Computed values

r²SCANh predicts that Ba₁₅CdZr₁₂Ti₄O₄₈ (space group No. 8) has a theoretical band gap of 4.05 eV.